Calculated properties

Compound & Symmetry & System & Method & Remark & Result \\
\hline
low-density amorphous structure of InGaZnO4 at 5.53 grams per cubic centimetre & - & In atom (bonded to 4 O and 1 H; to 4 O without the defect; 1.89 Å from the defect) at an O vacancy holding two H (charge 0; as two H on metals; the missing O was bonded to 1 In, 1 Ga and 1 Zn; nearest metals Zn at 2.6 Å, In at 2.6 Å, Ga at 2.7 Å, Zn at 2.9 Å and Zn at 3.2 Å) & r²SCAN & not checked against measurements; a learned potential made the glass; with the core hole its sign may differ & initial-state In 1s binding-energy shift (relative to its element's mean in the defect-free film) -0.37 eV; initial-state In 1s binding-energy shift (relative to the same atom without the defect) -0.62 eV \\
gaseous Ru(acac)⁺ & - & triplet, cation of: (acetylacetonato)ruthenium & r2SCAN-D4//ωB97X-D3(BJ) & the singlet is spin-contaminated, so the true gap is probably about twice this & electronic energy of the singlet relative to the triplet 0.32 eV \\
amorphous In-Ga-Zn-O (In:Ga:Zn = 2:1:2) & - & In atom (bonded to 6 O; 3.85 Å from the defect) at an O vacancy holding one H (charge -1; as H on metal; the missing O was bonded to 2 Ga and 1 Zn; nearest metals Zn at 1.7 Å, Ga at 1.8 Å, Ga at 2.6 Å, Zn at 2.9 Å and In at 3.2 Å) & HSE06 on r2SCAN geometries & such values missed their lab check, which had only other elements; a learned potential made the glass; it may ionize in a larger cell; metals trap two of the electrons, and in HSE06 such forms are almost never as stable as charge +1; includes a lasting rearrangement of the glass & quadrupole coupling C_Q of ¹¹⁵In -149 MHz \\
monoclinic HfO2 & P21/c & interstitial Au & G0W0 from r2SCAN + r2SCAN relaxation energies & a lower state may be missing; spin-orbit coupling matters here, and is left out; less sure for a partly filled d or f shell; the carriers may be the host's own; an unsure finite-size correction; a charge may not be stable; the host's gap may be too narrow; not converged with the cell's size; not checked against measurements & transition level above valence band (+3/+2) 2.02 eV \\
gas-phase reaction cyclo[CH(CH3)CH2CH2CH2CH2CH2] → cyclo[C(CH3)CH2CH2CH2CH2CH2] + H & - & - & a collision-limit estimate on ωB97M-V//PBE0-D3(BJ) with Lindemann falloff & not checked against measurements & log10 of an upper bound on the rate constant in s⁻¹ (300 °C, in 100 Pa of N2) -19.4 \\
hexagonal Ru (ruthenium metal) & P63/mmc & substrate-free layer, 1.07 nm thick, parallel to the (0001) plane, slab of 5 atomic layers, ordered F adlayer (7.9 atoms/nm²) on the top surface, 300 K, transport along [1-100] & r²SCAN & not checked against measurements & ballistic conductance per width (Fermi level shifted by -0.2 eV) 18.2 G₀/nm; ballistic conductance per width (Fermi level shifted by -0.1 eV) 20.0 G₀/nm; ballistic conductance per width (Fermi level shifted by +0.1 eV) 21.1 G₀/nm; ballistic conductance per width (Fermi level shifted by +0.2 eV) 21.2 G₀/nm \\
the gas-phase dissociative electron attachment e⁻ + GeH2FCl → GeHFCl + H⁻ & - & - & ωB97M-V//ωB97X-D3(BJ) & not checked against measurements & thermochemical threshold energy at 0 K 2.67 eV \\
isolated neutral He–Sr diatomic system & - & energetically most favorable electronic state identified & scalar-relativistic r2SCAN & - & highest occupied orbital energy (0.07 Å apart) -3.21 eV; highest occupied orbital energy (0.1 Å apart) -3.09 eV; highest occupied orbital energy (0.125 Å apart) -3.55 eV; highest occupied orbital energy (0.15 Å apart) -3.54 eV; highest occupied orbital energy (0.2 Å apart) -3.74 eV; highest occupied orbital energy (0.25 Å apart) -3.89 eV \\
the reaction cyclo[CCHCHCHCH]* → CHCHCHCHC* on Si-terminated tetragonal MoSi2(112) & - & - & harmonic transition-state theory on optB88-vdW//rev-vdW-DF2 & the same calculation in rev-vdW-DF2 missed its lab check on barriers; the barrier may be too low, as DFT didn't follow the whole path & log10 of the forward rate constant in s⁻¹ (200 °C) 4.8; log10 of the forward rate constant in s⁻¹ (300 °C) 6.2; log10 of the forward rate constant in s⁻¹ (400 °C) 7.2 \\
one Y adatom on free-standing monolayer 1T-PtSe2 with one Pt vacancy & - & - & RPBE on r2SCAN+rVV10 geometries & not checked against measurements; may not be converged; the atom pulls one of the sheet's from its place; a trap on the path costs more to leave; leaving the opening costs more & barrier to pass through the sheet from where it lands (from above) 3.78 eV; barrier to pass through the sheet from where it lands (from below) 1.17 eV \\
the aqueous cleavage of the Si-N bond of Si(OH)2-NH in the ring Si(OH)2NH(SiH2NH)3 (a cluster model of silicon nitride) by OH⁻ & - & 3 further explicit waters, etchant at 1 mol/L, associative path & LC-ωPBE-D3(BJ)/SMD//B3LYP-D4 & this method missed its lab check; ωB97M-V's Si-N barriers are far below those from measured etch rates & Gibbs energy barrier at 25 °C (largest rise from the reactants or any minimum reached first) 66.2 kJ/mol; log10 of the Eyring rate per bond in s⁻¹ (25 °C, 1 mol/L of etchant) 1.2 \\
C at the Σ11 (332) symmetric tilt boundary about [1-10] in fcc Cu & - & boundary loaded with 0.83 solute atoms per nm² & r²SCAN & this method missed its lab check & segregation energy from its most stable site in bulk Cu (negative if bound) (most stable site) -0.93 eV \\
amorphous indium gallium oxide with an atomic In:Ga ratio of 1:1 & - & Ga atom (neighbours O at 1.81, 1.82 and 1.87 Å; nearest metal Ga at 3.12 Å; 1.87 Å from the defect) at an O vacancy (charge +1; the missing O was bonded to 1 In and 2 Ga; nearest metals Ga at 1.8 Å, Ga at 1.9 Å, In at 2.3 Å, In at 3.5 Å and Ga at 3.6 Å) & HSE06 on r2SCAN geometries & a learned potential made the glass; this form is never the stable one in HSE06 & net s spin on the atom (in its PAW sphere) 0.028 electrons; net p spin on the atom (in its PAW sphere) 0.051 electrons; net d spin on the atom (in its PAW sphere) 0.015 electrons \\
clean Si(001)-2×1 with +3.0% in-plane biaxial strain & - & reaction In (adatom) + Si (top layer) → In (top layer) + Si (adatom) (incorporation of an adatom), A = 2.51 nm² per surface cell & HSE06-D3(BJ)//r2SCAN+rVV10 & not checked against measurements; a bare dimer is flat rather than buckled in some state; its electronic state is in doubt; on this stretched face a flat dimer may be lower & incorporation energy (negative if favourable) 0.43 eV \\
the gas-phase ligand exchange Co(CH2CHCH2)(CO)3 + SiH2Cl2 → CoH(CO)3 + SiHCl2CH2CHCH2 & - & - & PBE0-D3(BJ)//ωB97X-D3(BJ) & not checked against measurements; part of the path wasn't followed, so the barrier may be higher & activation enthalpy at 298 K (from separated reactants, singlet path) 97.7 kJ/mol \\
(3NH2 + NH3)/AlN(0001) with one adsorbate on each top-layer Al & - & surface N atom (bonded to 2 H and Al; accepting 3 H bonds from N, donating 2 H bonds to N; level with the surface's top heavy atom; one of 9 alike) & HSE06 ΔSCF on r2SCAN+rVV10 geometries & its lab check passed, but had no case like this; the slab has an unscreened polarization field; the slab's own field lowers the top's lines by roughly 0.55 eV against the substrate's & core-level N 1s binding-energy shift (relative to the substrate's own line) 0.72 eV \\
aqueous Si(OH)3-CH=CH2 & - & before any attack on the bond shown by the dash & B3LYP-D4/C-PCM & - & Si-C distance (bond to the leaving group) 1.842 Å \\
TiN(100) (clean surface) & - & reaction RuCp2 → C10H9Ru* + H* (by C-H scission, with the H going to the surface's N; RuCp2 = bis(cyclopentadienyl)ruthenium) at a full inhibitor layer of bis(dimethylamino)dimethylsilane (bound by SiMe2(NMe2)2 → SiC4H12N* + C2H6N*; 1.1 per nm²), A = 1.78 nm² per cell & r2SCAN+rVV10 & - & Bader charge of the reacting Ti atom at the transition state 1.87 e; Bader charge of the reacting N atom at the transition state -1.75 e; Bader charge of the reacting C atom at the transition state -0.43 e; Bader charge of the reacting H atom at the transition state 0.35 e \\
AlH adsorbed on Ir(111) & - & - & rev-vdW-DF2 & - & shortest bond from adsorbate Al to surface Ir 2.51 Å; Al-H bond length within the adsorbate 1.58 Å \\
CH3CHCHC/C54-TiSi2(111) (Si-terminated) & - & - & RPBE//rev-vdW-DF2 & the same calculation in rev-vdW-DF2 missed its lab check & formation energy (against CH4(g) and H2(g)) 5.22 eV \\
O interstitial in amorphous In-Ga-Zn-O (In:Ga:Zn = 2:1:3) & - & at a site where it rests at charge 0 as a peroxide ion, with O bonded to In at 2.16 Å, In at 2.25 Å, In at 2.29 Å, and O bonded to Zn at 2.07 Å, Zn at 2.10 Å & HSE06 (relaxed in HSE06) & a learned potential made the glass; not checked against measurements, and a related check on crystals missed; one site in one model; includes a lasting rearrangement of the glass; a lower form of another sort isn't counted & effective correlation energy U -0.90 eV \\
bare RuAl(110) & - & I atom (in I3Ti; bonded to Ti, and to 2 Ru of the surface; one of 2 alike) of reacted TiI4 (split into I3Ti (on Al and Ru) and I (on Al and Ru)), coverage 1.00 per nm² & RPBE ΔSCF on r2SCAN+rVV10 geometries & not checked against measurements; other products may be lower & core-level I 3d5/2 binding-energy shift (relative to I bonded to Ti in gaseous titanium tetraiodide, after adding the adsorbate-free surface's work function) -1.67 eV \\
SiH2Cl2 adsorbed on the Si-terminated (111) face of CoSi2 after preadsorption of 5.4 SiCl species per nm² & - & in-plane cell area 1.12 nm² & rev-vdW-DF2 & - & net Bader charge on the adsorbate -0.04 e; work function change on adsorption 0.04 eV; highest harmonic wavenumber of the adsorbate 2202 cm-1 \\
gas-phase reaction GaMe2(OiPr) + HF → GaMeF(OiPr) + CH4 & - & - & ωB97M-V//PBE0-D3(BJ) & not checked against measurements; the barrier from the reactants' complex may be much higher & activation enthalpy at 298 K (one step, from separated reactants) 31.3 kJ/mol; Gibbs energy of activation at 298 K and 1 bar (one step, from separated reactants) 76 kJ/mol; Gibbs energy of activation at 500 K and 1 bar (one step, from separated reactants) 106 kJ/mol; Gibbs energy of activation at 700 K and 1 bar (one step, from separated reactants) 136 kJ/mol \\
hydroxylated m-ZrO2(-111) at a bridging OH coverage of 4.5 nm⁻² & - & surface O atom (bonded to O and 3 Zr; 1.1 Å below the adsorbate-free surface's top heavy atom) beside reacted F2 (split into 2 × F (on Zr)), adsorption density 0.75 nm⁻² & r2SCAN+rVV10 & other products may be lower & bond length O-O 1.46 Å; shortest bond length O-Zr 2.24 Å; longest bond length O-Zr 2.34 Å \\
gaseous HfCl3(NSi2H6) & - & name: trichloro(disilylamido)hafnium & r2SCAN-D4//ωB97X-D3(BJ) & not checked against measurements & vertical ionization energy 9.76 eV; adiabatic ionization energy 9.26 eV; vertical electron affinity 0.30 eV; adiabatic electron affinity 0.99 eV; anion vertical detachment energy 2.30 eV \\
clean W(110) surface & - & reaction Ru(tmm)(CO)3 → Ru(tmm)(CO)3* (between the inhibitors; Ru(tmm)(CO)3 = tricarbonyl(trimethylenemethane)ruthenium) at a full inhibitor layer of ethanol (bound by EtOH → C2H5O* + ½ H2; 6.7 per nm²), less one molecule per cell,, lateral cell area 1.48 nm², under 10 Pa of gas & transition-state theory on optB88-vdW//r2SCAN+rVV10 & not checked against measurements; a structure isn't fully relaxed; from a constrained structure, not a true saddle; the inhibitors move aside, over an unknown barrier; the reference layer relaxed to a lower form; the top may be a constrained point on the way into the layer; with estimated vibrations & log10 of the net rate per site in s⁻¹, ignoring competing reactions (150 °C) -14.6; log10 of the net rate per site in s⁻¹, ignoring competing reactions (250 °C) -12.4; log10 of the net rate per site in s⁻¹, ignoring competing reactions (350 °C) -10.9 \\
polar Pca2₁ phase of HfO2 with 3.12 cat.% Sr and compensating vacancies on 1.56% of O sites & - & +3% biaxial strain relative to the polar phase's (111) plane, lowest-energy orientation for this phase, one Hf31SrO63 SQS cell & PBEsol & not checked against measurements & shortest edge of the pseudocubic cell 5.087 Å; middle edge of the pseudocubic cell 5.112 Å; longest edge of the pseudocubic cell 5.309 Å \\
Ti interstitial inside the layer of free-standing monolayer 2H-MoTe2 & - & - & HSE06 & such values missed their lab check & transition level above valence band (+1/0) 0.00 eV; transition level below conduction band (+1/0) 1.57 eV; transition level relative to the vacuum level (+1/0) -5.22 eV; transition level above valence band (0/-1) 1.27 eV; transition level below conduction band (0/-1) 0.30 eV; transition level relative to the vacuum level (0/-1) -3.95 eV \\
α-cristobalite SiO2(101) with 4.9 Q³ silanols/nm² & - & C atom (in C5H9N2, which has no bond to the surface; bonded to H and 2 N) of reacted 1,3-dimethylimidazol-2-ylidene (turned into C5H9N2 (with H from the slab, with no bond to the surface)), adsorption density 0.61 nm⁻² & r2SCAN ΔSCF on r2SCAN+rVV10 geometries & its lab check passed, but had no case like this; other products may be lower & core-level C 1s binding energy (from the vacuum level of the adsorbate-free surface, calibrated to one measured line) 292.99 eV \\
gas-phase reaction SiBr3CH3 → SiBr2CH3 + Br & - & - & ωB97M-V//PBE0-D3(BJ) & not checked against measurements & reaction enthalpy at 298 K 382.4 kJ/mol \\
AlMe2Cl adsorbed on 4H-SiC(0001), with one H on each top Si atom & - & not dissociated, surface concentration 1.02E14 cm-2 & CCSD(T)-corrected RPA+rSE//r2SCAN+rVV10 & not checked against measurements; the cluster correction is less sure than usual; counts from the monomer, though the vapour can be largely dimers & adsorption energy (negative if bound) -0.33 eV \\